{"compound": "hexagonal WC", "space_group": "P-6m2", "system": "+3% biaxial strain in the (11-20) plane", "method": "OFR2", "density of states within about 0.2 eV of the Fermi level [states/eV per atom]": 0.138, "energy relative to the unstrained cell [meV/atom]": 48.64, "mean in-plane stress, positive in tension [GPa]": 24.55}
{"compound": "PtV3Hf2", "space_group": "R-3m", "method": "DFT-HSE06", "density of states within about 0.2 eV of the Fermi level [states/eV per atom]": 0.621, "shear modulus (Hill average) [GPa]": 81.98, "Young's modulus (Hill average) [GPa]": 215.6, "elastic constant C11 [GPa]": 283.4, "elastic constant C12 [GPa]": 138.3, "elastic constant C13 [GPa]": 142.7}
{"compound": "MgScTiCSn", "space_group": "Pmmm", "system": "uniaxial ε_[010] = +2.25%, ε⊥ = 0", "method": "DFT-PBEsol", "density of states within about 0.2 eV of the Fermi level [states/eV per atom]": 0.604, "energy relative to the unstrained cell [meV/atom]": 4.975, "uniaxial stress, positive in tension [GPa]": 4.088}
{"compound": "Pt8Ta", "space_group": "I4/mmm", "system": "uniaxially strained by +1.6% along [100]", "method": "DFT-HSE06", "density of states within about 0.2 eV of the Fermi level [states/eV per atom]": 0.634, "energy relative to the unstrained cell [meV/atom]": 2.359, "uniaxial stress, positive in tension [GPa]": 2.998}
{"compound": "Ru2VZr", "space_group": "P4/mmm", "method": "DFT-PBEsol", "density of states within about 0.2 eV of the Fermi level [states/eV per atom]": 1.159, "mean Fermi velocity [10⁵ m/s]": 2.866, "spin polarisation near the Fermi level [%]": 45.52, "shear modulus (Hill average) [GPa]": 84.45, "Young's modulus (Hill average) [GPa]": 224.8, "elastic constant C11 [GPa]": 330.2}
{"compound": "RhTa", "space_group": "Pmma", "method": "PBEsol+SOC", "density of states within about 0.2 eV of the Fermi level [states/eV per atom]": 0.941, "mean Fermi velocity [10⁵ m/s]": 4.031}
{"compound": "ScLaCuGa", "space_group": "F-43m", "method": "DFT-r2SCAN", "density of states within about 0.2 eV of the Fermi level [states/eV per atom]": 0.812, "mean Fermi velocity [10⁵ m/s]": 2.461, "Drude plasma energy (mean over directions) [eV]": 2.548, "resistivity times mean free path, ρλ (mean over directions) [10⁻¹⁶ Ω m²]": 21.16}
{"compound": "NiIrMnV", "space_group": "Pmmm", "system": "uniaxially strained by -1% along [100]", "method": "DFT-r2SCAN", "remark": "doubtful", "density of states within about 0.2 eV of the Fermi level [states/eV per atom]": 0.781, "mean Fermi velocity [10⁵ m/s]": 3.244, "spin polarisation near the Fermi level [%]": -39.27, "largest spin moment on one atom [μB]": 3.403, "energy relative to the unstrained cell [meV/atom]": 0.609, "uniaxial stress, positive in tension [GPa]": -1.534}
{"compound": "AlCuNi2", "space_group": "I4/mmm", "system": "(001) biaxial strain, ε = +0.5%", "method": "DFT-HSE06", "density of states within about 0.2 eV of the Fermi level [states/eV per atom]": 0.212, "mean Fermi velocity [10⁵ m/s]": 10.25, "energy relative to the unstrained cell [meV/atom]": 0.335, "mean in-plane stress, positive in tension [GPa]": 0.713}
{"compound": "Ta2Se", "space_group": "P4/nmm", "system": "+2.4% uniaxial strain along [100]", "method": "r2SCAN-L", "density of states within about 0.2 eV of the Fermi level [states/eV per atom]": 0.577}
{"compound": "AlRh2Ba2", "space_group": "R-3m", "method": "DFT-PBEsol", "density of states within about 0.2 eV of the Fermi level [states/eV per atom]": 0.794, "elastic constant C11 [GPa]": 61.38, "elastic constant C12 [GPa]": 9.63, "elastic constant C13 [GPa]": 0.74, "elastic constant C33 [GPa]": 16.28, "elastic constant C44 [GPa]": -3.12}
{"compound": "RuTaNbC", "space_group": "P-6m2", "method": "optB88-vdW", "density of states within about 0.2 eV of the Fermi level [states/eV per atom]": 0.638}